DFT results

transition-state theory on r2SCAN+rVV10 (no better than guessing on published processes) run on bare Ru(0001) versus α-cristobalite SiO2(101) with 4.9 OCH3 per nm², initial uptake of tricarbonyl(trimethylenemethane)ruthenium with no inhibitor, precursor at 10 Pa (remark: this method missed its lab check on sticking probabilities; first steps on ideal surfaces, not a film's selectivity; this approach missed its lab check on selectivity; uptake on Ru(0001) may be too high) finished: log10 of the uptake rate on Ru(0001) over that on methoxylated cristobalite (150 °C) = 20.3, log10 of the uptake rate on Ru(0001) over that on methoxylated cristobalite (250 °C) = 17.2, log10 of the uptake rate on Ru(0001) over that on methoxylated cristobalite (350 °C) = 15.1